Calculated properties

Crystal  System  Functional  Remark  Result
sodium–rhenium neutral-atom pair in isolation  most stable electronic state found, E = 0 for the dissociated atoms  scalar-relativistic ωB97M-V  not checked against measurements; lacks spin-orbit coupling, which matters here  interaction energy at a separation of 0.9 Å 149.0 eV; interaction energy at a separation of 1 Å 97.14 eV; interaction energy at a separation of 1.1 Å 63.75 eV; interaction energy at a separation of 1.2 Å 42.41 eV; interaction energy at a separation of 1.3 Å 28.54 eV; interaction energy at a separation of 1.4 Å 19.12 eV
loss of one H atom from adsorbed CH2CC to the surface, forming CHCC* and H*, on Si-terminated NiSi2(111)  -  rev-vdW-DF2  this method missed its lab check  forward barrier E_a,fwd, referenced to the adsorbed reactant 1.60 eV